Calculations on WSnTe4 (P-6m2, #187) with r2SCAN+rVV10 (remark: doubtful: it includes the strain energy of another functional's geometry) yield a formation enthalpy of 0.05 eV/atom.

Calculations on Sn3Zr3N8 (P-6, #174) with PET-OMAD-S (machine-learned potential) yield a formation enthalpy of -0.63 eV/atom.

With GGA-PBEsol, we obtain for CuNi (P-6m2, #187) a formation enthalpy of 0.03 eV/atom.

With GGA-PBE, we obtain for L10 FeNi (P4/mmm, #123) a formation enthalpy of -0.06 eV/atom.

With GGA-PBE, we obtain for LiBaLuTeO6 (F-43m) (remark: doubtful) a formation enthalpy of -2.07 eV/atom.

Calculations on HgCdSeTe (P3m1, #156) with GGA-PBEsol yield a formation enthalpy of -0.30 eV/atom.

Calculations on TiSi2-type TiGe2 with optB88-vdW yield a formation enthalpy of -0.31 eV/atom.

Calculations on cubic BaPbO3 (Pm-3m) with GGA-PBEsol yield a formation enthalpy of -1.77 eV/atom.

Calculations on RuTaN2 (P-6, #174) with PET-OMat-S (machine-learned potential) yield a formation enthalpy of -0.20 eV/atom.

With SevenNet-l3i5 (machine-learned potential), we obtain for VNbC (P3m1, #156) a formation enthalpy of -0.41 eV/atom.

Calculations on rutile SnO2 (P42/mnm) with GGA-PBEsol (remark: doubtful: it includes the strain energy of another functional's geometry) yield a formation enthalpy of -1.75 eV/atom. Measurements on it find a formation enthalpy of -577.63 kJ/mol (tetragonal, 298 K).

With vdW-DF2, we obtain for Ta2O5 (Cmmm) a formation enthalpy of -3.21 eV/atom. In experiments on Ta2O5 (phase not stated), the formation enthalpy is -3.02 eV/atom (298 K).

With PET-OMat-S (machine-learned potential), we obtain for TiZr2HfN4 (C2/m, #12) a formation enthalpy of -1.79 eV/atom.

With r2SCAN+rVV10, we obtain for SnVSSe3 (P3m1, #156) (remark: doubtful: it includes the strain energy of another functional's geometry) a formation enthalpy of -0.62 eV/atom.

Calculations on InAlSb2 (Pmc21) with DFT-LDA yield a formation enthalpy of -0.12 eV/atom.

Calculations on InSbS4 (Cmmm, #65) with MACE-MPA-0 (machine-learned potential) yield a formation enthalpy of -0.08 eV/atom.

With PW91, we obtain for ZrNiLi2O4 (C2/m, #12) a formation enthalpy of -2.36 eV/atom.

With MACE-MPA-0 (machine-learned potential), we obtain for K3NaS2 (Fd-3m, #227) a formation enthalpy of -0.86 eV/atom.

Calculations on W3Ge2Si4 (Fmm2, #42) with GGA-PBEsol yield a formation enthalpy of -0.29 eV/atom.

With GGA-PBEsol, we obtain for Pb5SnS4Se2 (P1) a formation enthalpy of -0.54 eV/atom.

Calculations on Co2RhRu (P4/mmm, #123) with GGA-PBE yield a formation enthalpy of 0.14 eV/atom.

With GGA-PBEsol, we obtain for GaSb (P4/mmm, #123) a formation enthalpy of 0.09 eV/atom. As measured, GaSb (zincblende, F-43m) has a formation enthalpy of -44 kJ/mol (298 K).

Calculations on NbV2N3 (P-6m2, #187) with GGA-PBEsol (remark: doubtful: it includes the strain energy of another functional's geometry) yield a formation enthalpy of -1.53 eV/atom.

Calculations on VFeCa2O6 (P4/mmm, #123) with GGA-PBE yield a formation enthalpy of -2.38 eV/atom.

Calculations on Ga2Pt2Y (I4/mmm, #139) with GGA-PBE yield a formation enthalpy of -0.87 eV/atom.

Calculations on SbSeS (C2/m, #12) with PBE+D3(BJ) yield a formation enthalpy of -0.28 eV/atom.

With SevenNet-l3i5 (machine-learned potential), we obtain for Sn2Si2CGe3 (Cmm2, #35) a formation enthalpy of 0.24 eV/atom.

Calculations on Ni2W3 (P4/mmm, #123) with GGA-PBE (remark: doubtful) yield a formation enthalpy of 0.11 eV/atom.

With GGA-PBE, we obtain for ZnPb3SSe3 (R3m, #160) a formation enthalpy of -0.46 eV/atom.

With PW91, we obtain for GeSiO4 (R-3m) (remark: doubtful: it includes the strain energy of another functional's geometry) a formation enthalpy of -2.05 eV/atom.

With MACE-MPA-0 (machine-learned potential), we obtain for Pt2Si (I4/mmm, #139) (remark: doubtful) a formation enthalpy of -0.73 eV/atom. As measured, Pt2Si (I4/mmm) has a formation enthalpy of -213.4 kJ/mol.

Calculations on BaCsClBr2 (P4/mmm, #123) with DFT-LDA yield a formation enthalpy of -2.41 eV/atom.